Calculated properties

Crystal & System & Functional & Remark & log10 of net reaction events per site per second at 250 °C, disregarding competing reactions & log10 of net reaction events per site per second at 400 °C, disregarding competing reactions & log10 of net reaction events per site per second at 550 °C, disregarding competing reactions \\
\hline
amorphous SiO$_2$ with 4.1×10¹⁴ OH/cm² & reaction MoF6 → MoF5* + F* at a full inhibitor layer of ethanol (bound by EtOH + OH* → C2H5O* + H2O; 3.4 per nm²), less one molecule per cell,, 1.45 nm² supercell, gas pressure 10 Pa & transition-state theory on optB88-vdW//r²SCAN+rVV10 & not checked against measurements; a product has no bond to the surface, and might desorb; one patch of a glass that a learned potential made; the product can fall back, so it assumes a further step that takes 1 s; the slab has a lower form; with estimated vibrations & -6.7 & -7.6 & -8.7 \\